crystal	symmetry	system	functional	magnetization M [μB per atom]
Ga2V2Nb (001)	C2/m	9.7 Å film	HSE03	0.6
SnTi2In3O6	C2/m	-	DFT-r2SCAN	0.1